With r2SCAN meta-GGA, we obtain for Ca2MgAl [P4/mmm] a bare conduction-electron plasma energy E<sub>p</sub> of 4.74 eV, a smallest eigenvalue of the unscreened plasma frequency tensor of 4.54 eV, a lowest bulk plasmon energy of 10.89 eV, a LSPR quality factor −ε′/ε″ (λ = 633 nm) of 0.60, a solar absorptance of an opaque sample of 33 % and a visible transmittance T<sub>vis</sub> at a film thickness of 10 nm of 36 %.
With r2SCAN meta-GGA, we obtain for InAgY [No. 189] a bare conduction-electron plasma energy E<sub>p</sub> of 3.50 eV, a smallest eigenvalue of the unscreened plasma frequency tensor of 2.13 eV, a lowest bulk plasmon energy of 11.98 eV, a solar absorptance of an opaque sample of 42 %, a visible transmittance T<sub>vis</sub> at a film thickness of 10 nm of 27 % and a bandwidth of hyperbolic dispersion of 0.00 eV.